{"compound": "SnNb4C2P", "space_group": "P-6m2", "system": "In replacing Sn, 1-in-4 replacement", "method": "r²SCAN", "a [Å]": 3.270, "cell length c [Å]": 12.77, "mean distance between the dopant and its 12 nearest neighbours [Å]": 3.144, "change in cell volume per atom [%]": -0.102}
{"compound": "ordered Hf0.75Zr0.25O2", "space_group": "C2/m", "system": "vanadium replacing Hf (site 1 of 2), 1-in-12 replacement", "method": "HSE06", "a [Å]": 9.633, "b-axis length [Å]": 6.431, "cell length c [Å]": 4.818, "mean distance between the dopant and its 6 nearest neighbours [Å]": 1.966, "change in cell volume per atom [%]": -1.495}